Calculated properties

DFT (r2SCAN) run on Ac4Sb3 in No. 220 finished: net magnetic moment μ = 0.0 Bohr magnetons per atom
PBEsol run on Al2O3: α-Al2O3 with 1 C, 2 O and 2 H added, and 1 Al removed, in charge state −1, structure 028b2c finished: energy relative to the starting structure = -0.77 eV